Simulation summary

triclinic W$_4$Mo$_4$CoNi (space group P1, no. 1) was studied in EAM (force field), where its bulk modulus equals 239 GPa.
Within PBEsol, monoclinic Si$_2$GeC$_3$ (space group Cm, no. 8) is found to have an energy of formation of -0.06 eV per atom.
monoclinic Ca$_6$Mg$_5$Al (space group C2/m, no. 12) was studied in HISS, where its density of states within about 0.4 eV of the Fermi level equals 0.547 states/eV per atom.
W substituting for Ti (site 1 of 3) in HfTi3C2As2 (space group P3m1) (1 in 12) was studied in SOGGA11, where its substitution energy equals 1.16 eV.
Within r2SCAN+SOC, the (110) surface of tetragonal Zr$_2$TiAu (space group P4/mmm, no. 123) (film thickness 4.4 Å) (remark: doubtful: it includes the strain energy of another functional's geometry) is found to have a surface energy of 1.59 J/m².
Within PBEsol, the (100) surface of monoclinic SrTcO$_3$ (space group C2/m, no. 12) (film thickness 18.2 Å) is found to have an ionization potential of 3.50 eV.
Within r2SCAN+SOC, a neutral W-site vacancy (VW) in cubic Ti$_2$WAl (space group Fm-3m, no. 225) (32-atom cell, chemical potentials of the pure elements) is found to have a defect formation energy of 1.20 eV.
rhombohedral Ni$_3$Au$_2$In$_2$ (space group R-3m, no. 166) was studied in rMS-RPBEl, where its density of states within about 0.2 eV of the Fermi level equals 0.579 states/eV per atom.
Within PBEsol, the (010) surface of orthorhombic NbCo$_6$Al$_5$ (space group Cmmm, no. 65) (film thickness 6.1 Å) (remark: doubtful) is found to have a largest spin moment on one atom of 0.123 μB.
Within PBEsol, Zr substituting for V in V2AlC MAX phase (space group P63/mmc) (1 in 16) is found to have a density of states within about 0.4 eV of the Fermi level of 0.538 states/eV per atom.
The (10-10) surface of hexagonal SrPtIn (space group P-62m, no. 189) (film thickness 19.7 Å) was studied in PBEsol, where its work function equals 2.59 eV.
Within PBEsol, the (001) surface of Si3C (space group Cmcm) (5.0 Å film) is found to have a calculated band gap of 0.00 eV.